Computed values

At the rev-vdW-DF2 level, Au_5 cluster on 1L-MoSe2 (lowest form found, unreacted with the surface) (remark: the same calculation in r2SCAN+rVV10 missed its lab check) shows a binding energy per atom relative to isolated adatoms (positive = bound) of 1.16 eV, an energy required to detach a single atom from the cluster onto the bare surface as an isolated adatom of 1.19 eV, a formation energy per atom with respect to bulk metal of 1.27 eV, an Eb = (E_slab + n E_atom − E_cluster/slab)/n of 2.10 eV and an E_3 + E_2 − EN (adsorbed clusters, N the total number of atoms) of 1.29 eV.